Calculated properties

- initially bare Si(100), with buckled dimers (p(2×2)), after adding 13.5 F per nm², one impact of a neutral 25 eV Ne atom, incident along the normal, on a line that passes 0.72 Å from F 1.0 Å above the top and 1.81 Å from Si 0.2 Å below the top, slab at 0 K, at the moment of the greatest force on the projectile: r²SCAN (remark: not checked against measurements; one trajectory, not a mean) system potential energy measured from that of the unperturbed target and the free projectile 9.46 eV